At the B2GP-PLYP-D3(BJ)//ωB97X-D3(BJ) level, the gas-phase dissociation n-C5H12 → CH3CH2CHCH2CH3 + H (parent molecule: pentane) (remark: not checked against measurements) shows a bond dissociation energy at 0 K of 4.08 eV.
At the B2GP-PLYP-D3(BJ)//ωB97X-D3(BJ) level, gas-phase SbOF3 fragmenting into SbOF2 and atomic fluorine (remark: not checked against measurements) shows a bond dissociation energy at 0 K of 3.74 eV.
At the B2GP-PLYP-D3(BJ)//ωB97X-D3(BJ) level, gas-phase GeFI fragmenting into GeF and atomic iodine (remark: not checked against measurements) shows a bond dissociation energy at 0 K of 2.90 eV.
At the r2SCAN-D4//ωB97X-D3(BJ) level, the gas-phase dissociation SiCl2(NCMe) → SiCl(NCMe) + Cl (NCMe: acetonitrile) (remark: not checked against measurements) shows a bond dissociation energy at 0 K of 3.85 eV.
According to PBE0-D3(BJ)//ωB97X-D3(BJ), the gas-phase dissociation Ir(allyl)(CO)3 → Ir(allyl)(CO)2 + CO (remark: not checked against measurements) has a bond dissociation energy at 0 K of 0.96 eV.
At the ωB97M-V//ωB97X-D3(BJ) level, the gas-phase dissociation PCl2(OEt) → PCl(OEt) + Cl (remark: not checked against measurements) shows a bond dissociation energy at 0 K of 3.64 eV.
According to B2GP-PLYP-D3(BJ)//ωB97X-D3(BJ), gas-phase RhClBr fragmenting into RhBr and atomic chlorine (remark: not checked against measurements) has a bond dissociation energy at 0 K of 2.90 eV.
According to r2SCAN-D4//ωB97X-D3(BJ), the gas-phase dissociation Hdmap → (CH3)2NCH2C(CH3)OH + H (parent molecule: 1-dimethylamino-2-propanol) (remark: not checked against measurements) has a bond dissociation energy at 0 K of 3.62 eV.
At the PBE0-D3(BJ)//ωB97X-D3(BJ) level, the gas-phase dissociation iPrNH2 → CH3CHNH2 + CH3 (parent molecule: isopropylamine) (remark: not checked against measurements) shows a bond dissociation energy at 0 K of 3.33 eV.
According to r2SCAN-D4//ωB97X-D3(BJ), the gas-phase dissociation SnMe2(NH2) → SnMe2 + NH2 (remark: not checked against measurements) has a bond dissociation energy at 0 K of 2.14 eV.
At the CCSD(T)//ωB97X-D3(BJ) level, gas-phase OsCl3 fragmenting into OsCl2 and atomic chlorine (remark: not checked against measurements) shows a bond dissociation energy at 0 K of 2.97 eV.
According to r2SCAN-D4//ωB97X-D3(BJ), the dissociation of gaseous GeH(OH)2 into GeH(OH) and OH (remark: not checked against measurements) has a bond dissociation energy at 0 K of 2.86 eV.